Computed values

Cl-loss channel forming Rh(NH2)⁻ in DEA to gaseous RhCl(NH2)
functional: CCSD(T)//ωB97X-D3(BJ)
remark: not checked against measurements; a ground state's spin is unsure
thermodynamic threshold energy at 0 K: 2.57 eV

gas-phase dissociative electron attachment e⁻ + Ru(EtCp)Me(CO) → RuMe(CO) + EtCp⁻
functional: r2SCAN-D4//ωB97X-D3(BJ)
remark: not checked against measurements
thermodynamic threshold energy at 0 K: 2.07 eV

the gas-phase dissociative electron attachment e⁻ + CBr2 → CBr⁻ + Br
functional: B2GP-PLYP-D3(BJ)//ωB97X-D3(BJ)
remark: not checked against measurements
thermodynamic threshold energy at 0 K: 1.16 eV

gas-phase EI fragmentation pathway MoHF5 + e⁻ → MoF5 + H⁺ + 2e⁻
functional: CCSD(T)//ωB97X-D3(BJ)
remark: not checked against measurements; some of this molecule's thresholds have a large triples correction
thermodynamic threshold energy at 0 K: 14.77 eV

the gas-phase dissociative electron attachment e⁻ + GaHMeCl → GaHCl⁻ + CH3
functional: B2GP-PLYP-D3(BJ)//ωB97X-D3(BJ)
remark: not checked against measurements
thermodynamic threshold energy at 0 K: 1.26 eV

fragmentation of a free LaCl molecule into atomic lanthanum and the Cl⁻ anion upon electron capture
functional: CCSD(T)//ωB97X-D3(BJ)
remark: not checked against measurements; includes a large, rough spin-orbit shift; a ground state's spin is unsure; spin-contaminated; an atom's spin-orbit lowering may be too small
thermodynamic threshold energy at 0 K: 1.47 eV

gas-phase dissociative electron attachment e⁻ + tBuBr → CH3CBr(CH2)CH3 + H⁻, parent molecule: tert-butyl bromide
functional: PBE0-D3(BJ)//ωB97X-D3(BJ)
remark: not checked against measurements
thermodynamic threshold energy at 0 K: 3.48 eV

gas-phase ion-pair formation e⁻ + SiMeCl2 → SiMeCl⁺ + Cl⁻ + e⁻
functional: r2SCAN-D4//ωB97X-D3(BJ)
remark: not checked against measurements
thermodynamic threshold energy at 0 K: 8.40 eV

the gas-phase dissociative electron attachment e⁻ + MoCl5(NHtBu) → MoCl5 + NHtBu⁻
functional: ωB97M-V//ωB97X-D3(BJ)
remark: not checked against measurements; far from the other functionals; the neutral has a lower form
thermodynamic threshold energy at 0 K: 0.45 eV

the gas-phase dissociative ionization e⁻ + PMe2(OSiMe3) → PMe(OSiMe3) + CH3⁺ + 2 e⁻
functional: r2SCAN-D4//ωB97X-D3(BJ)
remark: not checked against measurements
thermodynamic threshold energy at 0 K: 12.94 eV

the gas-phase dissociative ionization e⁻ + GaCl(OH)2 → Ga(OH)2⁺ + Cl + 2 e⁻
functional: ωB97M-V//ωB97X-D3(BJ)
remark: not checked against measurements
thermodynamic threshold energy at 0 K: 12.03 eV

the gas-phase dissociative electron attachment e⁻ + ZrMeF3 → ZrF3 + CH3⁻
functional: r2SCAN-D4//ωB97X-D3(BJ)
remark: not checked against measurements
thermodynamic threshold energy at 0 K: 3.10 eV

ion-pair production in the gas phase (e + TaOF → TaF⁺ + O⁻ + e)
functional: r2SCAN-D4//ωB97X-D3(BJ)
remark: not checked against measurements
thermodynamic threshold energy at 0 K: 14.12 eV

the gas-phase dissociative electron attachment e⁻ + AlOBr → AlBr⁻ + O
functional: PBE0-D3(BJ)//ωB97X-D3(BJ)
remark: not checked against measurements
thermodynamic threshold energy at 0 K: 3.78 eV

the gas-phase dissociative electron attachment e⁻ + BCl(AsH3) → BCl⁻ + AsH3
functional: B2GP-PLYP-D3(BJ)//ωB97X-D3(BJ)
remark: not checked against measurements; the neutral has a lower form
thermodynamic threshold energy at 0 K: 0.11 eV

electron attachment to an isolated Mg(NCO)2 molecule with dissociation into neutral Mg(NCO) and the NCO⁻ anion
functional: r2SCAN-D4//ωB97X-D3(BJ)
remark: not checked against measurements
thermodynamic threshold energy at 0 K: 1.22 eV

process HfCl3(OCH2CF3)(g) + e⁻ → HfCl3(g) + OCH2CF3⁺(g, rearranged) + 2e⁻
functional: r2SCAN-D4//ωB97X-D3(BJ)
remark: not checked against measurements
thermodynamic threshold energy at 0 K: 13.15 eV

the gas-phase dissociative ionization e⁻ + GeMe3(OSiMe3) → GeMe3⁺ + OSiMe3 + 2 e⁻
functional: B2GP-PLYP-D3(BJ)//ωB97X-D3(BJ)
remark: not checked against measurements
thermodynamic threshold energy at 0 K: 11.16 eV

F-loss channel forming CH3CFCF3⁻ in DEA to gaseous CF3CF2CH3, parent molecule: 1,1,1,2,2-pentafluoropropane
functional: CCSD(T)//ωB97X-D3(BJ)
remark: not checked against measurements
thermodynamic threshold energy at 0 K: 3.80 eV

the gas-phase ion-pair formation e⁻ + SiH2ClBr → SiH2Br⁺ + Cl⁻ + e⁻
functional: r2SCAN-D4//ωB97X-D3(BJ)
remark: not checked against measurements
thermodynamic threshold energy at 0 K: 8.93 eV

H-loss channel forming ScCl2⁻ in DEA to gaseous ScHCl2
functional: CCSD(T)//ωB97X-D3(BJ)
remark: not checked against measurements; spin-contaminated
thermodynamic threshold energy at 0 K: 1.51 eV

gas-phase dissociative electron attachment e⁻ + Si(NEt2)(OMe)2 → Si(OMe)2 + NEt2⁻
functional: r2SCAN-D4//ωB97X-D3(BJ)
remark: not checked against measurements
thermodynamic threshold energy at 0 K: 1.35 eV

the gas-phase ion-pair formation e⁻ + Pd(allyl)(NH2) → Pd(NH2)⁻ + allyl⁺ + e⁻
functional: B2GP-PLYP-D3(BJ)//ωB97X-D3(BJ)
remark: not checked against measurements
thermodynamic threshold energy at 0 K: 9.64 eV

gas-phase ion-pair formation e⁻ + SiH3(iPr) → SiH3⁻ + iPr⁺ + e⁻
functional: CCSD(T)//ωB97X-D3(BJ)
remark: not checked against measurements
thermodynamic threshold energy at 0 K: 9.47 eV